Calculated properties

formula	space group	system	functional	remark	result
In2O3 with an amorphous structure	-	O atom (bonded to 3 In; 3.09 Å from the defect) at an O vacancy with one H 2.8 Å away (charge -1; as H on metal; the missing O was bonded to 4 In; the metals nearest to the vacant site are In at 1.8 Å, In at 2.1 Å, In at 2.1 Å, In at 2.6 Å and In at 3.7 Å)	HSE06 on r²SCAN geometries	such values missed their lab check; a learned potential made the glass; it may ionize in a larger cell; metals trap two of the electrons, and in HSE06 such forms are almost never as stable as charge +1	C_Q (e²qQ/h) of ¹⁷O 4.32 MHz
gaseous BF2Cl	-	name: chlorodifluoroborane	binary-encounter-Bethe (BEB) theory on G0W0 levels//ωB97X-D3(BJ)	this method missed its lab check	peak total electron-impact ionisation cross-section 6.65 Å²
gaseous Cu2(C7H12N3)2 (C7H12N3 has SMILES C1CN=C2[N-]CCCN2C1)	-	derived from the crystal (space group P21/c, 2 formula units per primitive cell)	rev-vdW-DF2	-	lowest harmonic frequency ω_min 13 1/cm
Cd_Al at the 180° domain wall parallel to (11-20) in hexagonal wurtzite AlN	-	armchair inversion domain boundary, charge state -1, one defect per 107 Å² of wall area	r²SCAN on r²SCAN+rVV10 geometries	not checked against measurements; uncorrected for its images' field, which can attract the wall	defect–domain-wall binding energy (positive = attractive) 0.032 eV; abs(ΔE) between the two domains 0.000 eV
gas-phase protolysis W((CH3)3CN)2(N(CH3)2)2 + HCOOH → W((CH3)3CN)2(N(CH3)2)(HCOO) + HN(CH3)2	-	-	r²SCAN-D4//ωB97X-D3(BJ)	the same calculation in ωB97M-V missed its lab check on transition metals' reaction enthalpies	reaction enthalpy ΔHr (298 K) -39.6 kJ/mol
RhAl	Pm-3m	Si migration by the vacancy mechanism, on Al's site, paired with a vacancy of Al	optB86b-vdW on r²SCAN geometries	not checked against measurements	Eb(solute–vacancy), with Eb > 0 for attraction 0.29 eV
PtAl	P213	free-standing 0.73 nm thick (100) film, 6 atomic layers, both faces Al/Pt-terminated and cut 0.92 Å above the next Al/Pt layer, with 4.2 O atoms/nm² adsorbed in an ordered layer on the top face	RPBE on rescaled r²SCAN geometries	-	DOS at EF per conductor atom 0.386 states/(eV atom)
bare Mo(110)	-	band of the C-H stretch of CH3 bonded to Al and Mo (the higher in wavenumber of 2 such; one mode per cell) at the reacting site after the step AlMe3 → AlMe2* + Me*, 1.1 nm² cell	DFT-PBEsol	the product may have lower forms	average bond length for the stretching mode 1.106 angstrom
the reaction Al(C2H5)3* → Al(C2H5)2* + C2H5* on Al/Ir-terminated IrAl(110) precovered with 3.9 C2H5 per nm²	-	1.02 nm² cell	rev-vdW-DF2	-	Al-C bond length in the transition state (breaking bond) 2.16 angstrom; absolute value of the transition-state imaginary frequency, frozen slab 91 1/cm; net Bader charge of the adsorbate at the transition state 0.16 e; ZPE correction to Ea,fwd 0.05 eV
amorphous In-Ga oxide (In:Ga = 1:2)	-	In atom (bonded to 5 O; 3.53 Å from the defect) at interstitial H (charge -1; as H on metal; nearest metals In at 1.9 Å, In at 2.0 Å, Ga at 3.2 Å, Ga at 3.2 Å and In at 3.5 Å)	DFT (r2SCAN)	not checked against measurements; a learned potential made the glass; usually not the lowest form at this charge; includes a lasting rearrangement of the glass; without the cell's charged background, about 0.2 eV higher per unit of positive charge; with the core hole its sign may differ	In 1s BE shift (initial state only) vs. mean In BE of the defect-free film -0.08 eV; change in the atom's initial-state In 1s binding energy on introducing the defect 0.14 eV
amorphous In-Zn oxide (In:Zn = 1:5)	-	O atom (bonded to 1 In and 3 Zn; 3.26 Å from the defect) at interstitial H (charge +1; as a hydroxyl; nearest metals Zn at 2.4 Å, Zn at 2.5 Å, Zn at 2.5 Å, Zn at 2.6 Å and Zn at 2.6 Å)	DFT (r2SCAN)	such values missed their lab check; a learned potential made the glass; includes a lasting rearrangement of the glass	C_Q (e²qQ/h) of ¹⁷O -2.94 MHz; quadrupolar asymmetry parameter ηQ 0.73
Si0.5Ge0.5(100)-(2×1), with one Cl on each dimer atom	-	surface Cl atom (bonded to Al of the adsorbate; 2.2 Å above the adsorbate-free surface's top heavy atom) beside reacted AlEt3 (split into C4H10AlCl (with Cl from the slab, with no bond to the surface) and C2H5 (on Si)), coverage 0.82 per nm²	HSE06 ΔSCF on r²SCAN+rVV10 geometries	its lab check passed, but had no case like this; one random arrangement of the alloy; other products may be lower	Cl 2p3/2 binding energy (referenced to the vacuum level of the adsorbate-free surface, calibrated to one measured line) 203.60 eV
clean GaAs(110)	-	etch step F2(g) → F (on 1 As) + F (on 1 Ga) (F2 breaking its F-F bond), computational cell spanning 1.35 nm² in the surface plane	r²SCAN+rVV10	charges from the smooth valence density	total QTAIM charge of the gas-derived atoms with the reaction products adsorbed -1.40 e
N on O's site with added H near the interface of amorphous SiO2 on β-Ga2O3(-201)	-	3.1 Å into the β-Ga2O3 from interface 1	HISS	one site in one model; a metastable level in HSE06; the passivant doesn't stay bonded at the defect; the same calculation in HSE06 missed its lab check	(+2/+1) charge transition level above the VBM of β-Ga2O3 1.67 eV; (+1/0) charge transition level above the VBM of β-Ga2O3 1.69 eV
reaction of cyclopentadienylzirconium trichloride (ZrCpCl3*) with AlI2* to ZrCpCl2* + AlClI2* on Al-terminated D0_23 ZrAl3(110)	-	-	RPBE//rev-vdW-DF2	this method puts whole depositions too far uphill	reaction energy with each species adsorbed separately -0.48 eV
amorphous ternary oxide containing gallium and zinc in a mole ratio of 1 to 1	-	O atom (bonded to 2 Ga and 1 Zn; 2.80 Å from the defect) at an O vacancy (charge +2; the missing O was bonded to 2 Ga and 1 Zn; nearest metals Ga at 2.0 Å, Ga at 2.1 Å, Zn at 2.5 Å, Ga at 3.3 Å and Ga at 3.4 Å)	HSE06 on r²SCAN geometries	such values missed their lab check; a learned potential made the glass	C_Q (e²qQ/h) of ¹⁷O 4.53 MHz
elementary step Rh(CH2CHCH2)(CO)2(ads) → Rh(CH2CHCH2)(CO)(ads) + CO(ads) on MnP-structured RhSi(011) (cell axes b < a < c) terminated by Si, at Si precoverage of 12.6 nm⁻²	-	1.58 nm² of surface per periodic cell	harmonic transition-state theory on rev-vdW-DF2	this method missed its lab check on clean surfaces' barriers; the barrier may be too high, as the path starts above the reactants' lowest state; the search may have missed a lower arrangement of the layer; may be too fast, as any rise to the separated fragments isn't counted	log₁₀ of the surface reaction probability per collision from the gas phase at 300 °C 0.0
Ti replacing Si at the NiSi2(111)/α-quartz SiO2(0001) coincidence interface (Si-terminated NiSi2, O-terminated SiO2)	-	optimal segregation site, A = 0.88 nm² per solute, coincidence lattice of 7:4 surface meshes, azimuthal rotation 19.1°, SiO2 strained by 2.4% and 2.4%	DFT (r2SCAN)	an idealized interface, with no sites tried inside the SiO2; the partner has distorted	minimum Ti-O distance from the solute 1.80 angstrom; Q_Bader(Ti solute) 1.86 e; Hirshfeld spin moment of the Ti solute 0.00 Bohr magnetons; Voronoi atomic volume of segregated Ti 14.6 Å^3
gallium(III) nitride (GaN)	-	arsenic–nitrogen complex (As_N–N_i), total magnetic moment 0 μB for q = +1 and 1 μB for q = 0, metastable configuration at q = +1	DFT (r2SCAN)	the pair isn't bound at some charges; such energies were too low in their lab check	vertical emission energy for radiative electron capture at charge state +1 0.94 eV; E_abs for electron photoemission to the conduction band from q = 0 (vertical) 1.78 eV; vertical emission energy for radiative capture of a hole by the defect in charge state 0 0.59 eV; vertical absorption energy for exciting a valence band electron to the defect at charge +1 1.43 eV
reaction CH3C(O)CHC(CH2)O* → CH3C(O)CHCCH2* + O* on Si-terminated PtSi(011) (axes b < a < c) precovered with 15.8 Si per nm²	-	1.58 nm² of surface per periodic cell	harmonic transition-state theory on optB88-vdW//rev-vdW-DF2	the same calculation in rev-vdW-DF2 missed its lab check on clean surfaces' barriers; the surface itself rearranges; the layer rearranges into a higher form than its reference, and a lower one may exist; the search may have missed a lower arrangement of the layer; the barrier may be too low, as DFT didn't follow the whole path	log10(kf/s⁻¹) at 200 °C 7.7; log10(kf/s⁻¹) at 300 °C 8.7; log10(kf/s⁻¹) at 400 °C 9.5; log10 of the backward rate constant in site⁻¹ s⁻¹ at 300 °C and unit coverages 4.0
GaSb(110) surface without adsorbates	-	reaction Ga(CH3)3(g) → Ga(CH3)2* + CH3* (dissociative adsorption; Ga(CH3)2 goes to the Sb atom and CH3 to the Ga atom) at two bonded surface atoms (bare Ga and bare Sb), cell cross-section 1.58 nm² parallel to the surface	ωB97M-V//r²SCAN+rVV10	not checked against measurements	adsorption energy before reaction (negative if bound) -0.85 eV; reaction energy with the separated reactants as the zero of energy, to the product -1.34 eV
interstitial O near the monoclinic HfO2(001)/amorphous SiO2 interface	-	0.3 Å into the monoclinic HfO2 from interface 2, bonded to 2 O at charge +2, bonded to 2 Hf + 1 Si at charge -2	hybrid DFT (HSE06)	one site in one model; a metastable level; this method missed its lab check; includes rebonding	ε_vert(-1→-2) − E_VBM(monoclinic HfO2) 4.33 eV; E(q = -2, geometry of q = -1) − E(q = -2, relaxed geometry) 2.11 eV; ε_vert(-2→-1) − E_VBM(monoclinic HfO2) 0.70 eV; E(q = -1, geometry of q = -2) − E(q = -1, relaxed geometry) 1.52 eV; mass-weighted displacement ΔQ between charge states -1 and -2 6.8 amu^½ Å
diffusion of the pair of substitutional Cl and a vacancy on Si sites in bulk NiSi2	-	-	RPBE	the same calculation in r2SCAN missed its lab check	energy barrier for migration 1.55 eV
a free-standing (-111) film of 6 cation layers cut from monoclinic (P21/c) Hf0.5Zr0.5O2	-	Hf and Zr in alternate planes, 2×1 cell, bare, doped with 2 Y for Hf and 1 O vacancy per 88 Å² cell, dopants in the second cation layer	one-shot HSE06 on r²SCAN+rVV10 orbitals and geometries	not checked against measurements; includes a move of the O vacancy to the surface	doping reaction energy (reactant: bixbyite Y2O3, by-product: monoclinic HfO2) 0.446 eV per Y
amorphous ternary oxide containing indium and gallium in a mole ratio of 2 to 1	-	In atom (bonded to 6 O; 3.18 Å from the defect) at interstitial H (charge +1; as a hydroxyl; nearest metals In at 2.5 Å, In at 2.6 Å, In at 2.8 Å, Ga at 2.8 Å and In at 3.1 Å)	HSE06 on r²SCAN geometries	such values missed their lab check, which had only other elements; a learned potential made the glass	quadrupole coupling constant C_Q of ¹¹⁵In -217 MHz
amorphous oxide with a metal composition of In:Ga:Zn = 1:3:2	-	O atom (bonded to 1 Ga and 3 Zn; 2.95 Å from the defect) at an O vacancy holding one H (charge -1; as H on metal; the missing O was bonded to 2 Ga and 1 Zn; nearest metals Ga at 1.5 Å, Ga at 1.6 Å, Zn at 2.0 Å, Ga at 3.5 Å and Zn at 3.5 Å)	DFT (r2SCAN)	such values missed their lab check; a learned potential made the glass; metals trap two of the electrons, and in HSE06 such forms are almost never as stable as charge +1; the sign means little, as η is near 1	C_Q (e²qQ/h) of ¹⁷O 3.40 MHz; quadrupolar asymmetry parameter ηQ 0.90
reaction Ni(dmap)2* → Ni(CH3N(CH3)CH2C(CH3)O)(dmap)* + H* on Al/Ni-terminated NiAl(110) precovered with 1.8 dmap per nm²	-	1.64 nm² cell, dmap: 1-dimethylamino-2-propoxide	optB88-vdW//rev-vdW-DF2	the same calculation in rev-vdW-DF2 missed its lab check on clean surfaces' barriers; the barrier may be too high, as the path starts above the reactants' lowest state; the layer rearranges into a higher form than its reference, and a lower one may exist; the search may have missed a lower arrangement of the layer; it binds differently on the clean surface	coverage-induced shift of the transition-state energy from its clean-surface value, both relative to the gas phase 1.41 eV
titanium monocarbide (TiC)	Fm-3m, #225	migration of the chlorine interstitial, at the rate-limiting saddle point for three-dimensional migration, Cl adjacent to 4 Ti and 2 C, host C shifted off the lattice sites, while at equilibrium Cl replaces one C and pushes it out	DFT (r2SCAN)	rough, from a coarse k-mesh	relaxation volume 29.4 Å^3
ditungsten nitride (W2N)	I4_1/amd, #141	migration of the palladium interstitial	DFT (r2SCAN)	-	QTAIM charge of Pd in the ground-state configuration -0.89 e; μ(Pd) in the lowest-energy state 0 Bohr magnetons; relaxation volume in the lowest-energy state 22.9 Å^3; shortest Pd–W interatomic distance in the most stable configuration 2.33 angstrom; shortest Pd–N interatomic distance in the most stable configuration 2.81 angstrom
a shorted capacitor of polar (Pca21) Hf0.5Zr0.5O2 (001) between W(110) electrodes	-	8 cation planes thick, ordered alloy, bcc W strained to fit the film, abrupt single-domain model, polarization counted from cubic fluorite, with Nb in place of all the outermost cations and 1/2 O added for each outermost cation at its top interface, polarized toward the top interface	PBEsol on r²SCAN+rVV10 geometries	not checked against measurements	through-thickness electric field in the film (positive along P, negative against it) 0.7 MV/cm
gallium(III) phosphide (GaP)	-	zinc–hydrogen complex (Zn_Ga–H_i), charge -1, spin 1/2, about Cs symmetry, nucleus: P with 4 Ga at 2.36 to 2.38 Å, 2.38 Å from the atom with the most spin, mean of 2 alike	hybrid DFT (HSE06)	this charge is never the stable one	Voronoi spin population of the atom 0.036 electrons; spin-up minus spin-down s occupation in the atom's PAW sphere 0.004 electrons; atomic p spin population ρp (PAW sphere) 0.013 electrons; Nd↑ − Nd↓ in the atom's PAW sphere 0.002 electrons
amorphous SiO2 with a free OH density of 1.4 nm⁻²	-	etch step (*O)3Si(OH) + HF(g) → (*O)2SiF(OH) + *OH (HF breaking the Si-O back bond, with a neighbouring group of the surface as the proton's relay), surface Si with pre-reaction bonds to O of 1.62, 1.63, 1.65 and 1.66 Å, of which the 1.63 Å one breaks, lateral cell area 1.45 nm²	rev-vdW-DF2//r²SCAN+rVV10	not checked against measurements; one patch of a glass that a learned potential made; one site of one small amorphous model; the surface is metastable, as it has a lower form	reaction energy at the most favourable site found (product relative to separated reactants) -1.77 eV